DFT results

MnCoP (P-62m), lattice fixed to that of MnRhP by HSE12s → magnetization M 2.19 Bohr magnetons per atom; vs experimental value: unstrained MnCoP (Pnma): saturation moment per atom 1 μB (approximate)
LaCuF6 (R-3) by r2SCAN → magnetization M 0.25 Bohr magnetons per atom
CrMnSe4 (C2/m) by SOGGA → magnetization M 0.87 Bohr magnetons per atom
VPSe (Immm), +2.25% equibiaxial strain in (001) by PBEsol → magnetization M 0.12 Bohr magnetons per atom